Calculated properties

Task: estimate the PET-OMat-S (machine-learned potential) result for trigonal In₉AlGa₂N₁₂ (space group #157).
Answer: ΔEf -0.12 eV/atom

Task: estimate the PBEsol result for a neutral Si vacancy (site 2 of 3) in Ti4Si3Ge (space group P2/m) (32-atom cell, from the pure elements).
Answer: defect formation enthalpy ΔHf 2.36 eV

Task: estimate the HSE06 result for wolframite-type ScTaO4 (space group P2/c).
Answer: calculated electronic band gap 5.75 eV

Task: estimate the MACE-MPA-0 (machine-learned potential) result for PdPt3 (space group Pm-3m).
Answer: ΔEf -0.03 eV/atom

Q: What does r2SCAN give for the (110) surface of orthorhombic CoPd₂Ni (space group #25) (6.4 Å thick film)?
A: The average DOS within approximately ±0.2 eV of the Fermi level is 0.885 states/eV per atom, the spin polarisation of the electronic states near the Fermi level is -75.52 % and the largest atomic spin magnetic moment is 2.235 μ_B.

Q: What does BLYP give for the (11-20) surface of rhombohedral MgSnAs₂ (space group #160) (6.4 Å thick film)?
A: The electron affinity χ is 4.67 eV.

Q: What does SevenNet-0 (machine-learned potential) give for a neutral missing molybdenum atom (site 1 of 2) in trigonal ordered W₀.₅Mo₀.₅N (space group #156) (32-atom cell, μi = μi(pure element))?
A: The defect formation enthalpy ΔHf is 0.75 eV.

Q: What does LDA give for Ba2TaSnO6 (space group P4/mmm)?
A: The average DOS within approximately ±0.4 eV of the Fermi level is 0.155 states/eV per atom.

Task: estimate the r2SCAN result for Ga substituting for Si (site 1 of 2) in GeSi3O8 (space group C2) (1 in 12).
Answer: lattice constant a 7.098 Å, cell length b 7.098 Å, c-axis length 6.903 Å, mean dopant-site bond length (CN = 4) 1.811 Å and volume change per atom 1.136 %

Task: estimate the PBEsol result for the (100) surface of orthorhombic PdNiSi₂ (space group #31) (10.2 Å thick film).
Answer: work function Φ 4.76 eV

Q: What does PBEsol give for the (11-20) surface of rhombohedral PbCdSSe (space group #160) (6.3 Å thick film)?
A: The average nearest-neighbor distance is 2.594 Å, the film thickness (nucleus to nucleus) is 4.588 Å and the shortest interatomic distance is 2.470 Å.

Q: What does WC give for zinc replacing tin in hexagonal LiCdSn (space group #194) (with 25% zinc)?
A: The average DOS within approximately ±0.4 eV of the Fermi level is 0.220 states/eV per atom.